Calculated properties

gadolinium-doped wurtzite GaN (33.3% of cation sites), (0001) film, equibiaxial strain +2%, one SQS realization, cell contents Ga$_{32}$Gd$_{16}$N$_{48}$; PBEsol (remark: not checked against measurements); ε$_{11}$^S (static, ⊥ c): 13.13; static dielectric constant along c at fixed strain: 17.42
lanthanum-doped wurtzite Al$_{0.67}$Sc$_{0.33}$N (16.7% of cation sites), (0001) film, equibiaxial strain +1%, one SQS realization, cell contents Al$_{24}$Sc$_{16}$La$_8$N$_{48}$; r2SCAN+rVV10 (remark: not checked against measurements); ε$_{11}$^S (static, ⊥ c): 13.48; static dielectric constant along c at fixed strain: 17.20
yttrium-doped wurtzite Ga$_{0.75}$Sc$_{0.25}$N (2.08% of cation sites), cell and ions relaxed to zero stress, single Ga$_{35}$Sc$_{12}$YN$_{48}$ SQS cell; PBEsol (remark: not checked against measurements); ε$_{11}$^S (static, ⊥ c): 11.13; static dielectric constant along c at fixed strain: 13.52
yttrium-doped wurtzite AlN (8.33% of cation sites), (0001) film, equibiaxial strain -3%, one SQS realization, cell contents Al$_{44}$Y$_4$N$_{48}$; r2SCAN (remark: not checked against measurements); ε$_{11}$^S (static, ⊥ c): 8.14; static dielectric constant along c at fixed strain: 9.65
wurtzite-type GaN substituted with zinc on 12.5% of the cation sites and compensating nitrogen vacancies on 4.17% of the nitrogen sites, cell and ions relaxed to zero stress, single Ga$_{42}$Zn$_6$N$_{46}$ SQS cell; r2SCAN (remark: not checked against measurements); ε$_{11}$^S (static, ⊥ c): 9.74; static dielectric constant along c at fixed strain: 10.75
wurtzite AlN alloyed with Sr and Si at 8.33% and 8.33% of the cation sites, respectively, cell and ions relaxed to zero stress, single Al$_{40}$Sr$_4$Si$_4$N$_{48}$ SQS cell; LDA; ε$_{11}$^S (static, ⊥ c): 9.10; static dielectric constant along c at fixed strain: 11.18
wurtzite Ga0.75Sc0.25N with Y on 4.17% of the cation sites, stress-free, one quasi-random Ga34Sc12Y2N48 cell; HSE06 (remark: not checked against measurements); ε$_{11}$^S (static, ⊥ c): 10.30; static dielectric constant along c at fixed strain: 12.68
wurtzite AlN with Mg on 25% of the cation sites and Ta on 12.5% of the cation sites, (0001) film at +2% biaxial strain, one quasi-random Al30Mg12Ta6N48 cell; r2SCAN (remark: not checked against measurements); ε$_{11}$^S (static, ⊥ c): 9.24; static dielectric constant along c at fixed strain: 12.21
wurtzite AlN with Li on 4.17% of the cation sites and Ta on 4.17% of the cation sites, stress-free, one quasi-random Al44Li2Ta2N48 cell; r2SCAN; ε$_{11}$^S (static, ⊥ c): 8.22; static dielectric constant along c at fixed strain: 10.30
gadolinium-doped wurtzite Al$_{0.67}$Sc$_{0.33}$N (12.5% of cation sites), cell and ions relaxed to zero stress, single Al$_{26}$Sc$_{16}$Gd$_6$N$_{48}$ SQS cell; r2SCAN+rVV10; ε$_{11}$^S (static, ⊥ c): 10.59; static dielectric constant along c at fixed strain: 14.91
wurtzite AlN alloyed with Mg and Si at 16.7% and 16.7% of the cation sites, respectively, (0001) film, equibiaxial strain -1%, one SQS realization, cell contents Al$_{32}$Mg$_8$Si$_8$N$_{48}$; r2SCAN+rVV10 (remark: not checked against measurements); ε$_{11}$^S (static, ⊥ c): 7.91; static dielectric constant along c at fixed strain: 9.21
gallium-doped wurtzite Al$_{0.67}$Sc$_{0.33}$N (16.7% of cation sites), (0001) film, equibiaxial strain -2%, one SQS realization, cell contents Al$_{24}$Sc$_{16}$Ga$_8$N$_{48}$; r2SCAN+rVV10 (remark: not checked against measurements); ε$_{11}$^S (static, ⊥ c): 9.51; static dielectric constant along c at fixed strain: 11.73
lutetium-doped wurtzite AlN (16.7% of cation sites), (0001) film, equibiaxial strain -1%, one SQS realization, cell contents Al$_{40}$Lu$_8$N$_{48}$; r2SCAN+rVV10 (remark: not checked against measurements); ε$_{11}$^S (static, ⊥ c): 8.47; static dielectric constant along c at fixed strain: 10.34
lanthanum-doped wurtzite AlN (8.33% of cation sites), (0001) film, equibiaxial strain -3%, one SQS realization, cell contents Al$_{44}$La$_4$N$_{48}$; PBEsol (remark: not checked against measurements); ε$_{11}$^S (static, ⊥ c): 9.74; static dielectric constant along c at fixed strain: 11.71
yttrium-doped wurtzite Al$_{0.83}$Sc$_{0.17}$N (2.08% of cation sites), cell and ions relaxed to zero stress, single Al$_{39}$Sc$_8$YN$_{48}$ SQS cell; HSE06; ε$_{11}$^S (static, ⊥ c): 8.67; static dielectric constant along c at fixed strain: 10.94
gallium-doped wurtzite Al$_{0.67}$Sc$_{0.33}$N (16.7% of cation sites), cell and ions relaxed to zero stress, single Al$_{24}$Sc$_{16}$Ga$_8$N$_{48}$ SQS cell; r2SCAN+rVV10; ε$_{11}$^S (static, ⊥ c): 9.73; static dielectric constant along c at fixed strain: 13.05